DFT results

Si-terminated hexagonal MoSi$_{2}$(10$\bar{1}$1) with adsorbed MoBr$_{2}$ by rev-vdW-DF2 (remark: some starts fell apart, so it may be short-lived) => shortest bond from adsorbate Mo to surface Si 2.31 Å, shortest bond from adsorbate Mo to surface Mo 2.63 Å, shortest bond from adsorbate Br to surface Si 2.35 Å, longest Mo-Br bond length within the adsorbate 2.90 Å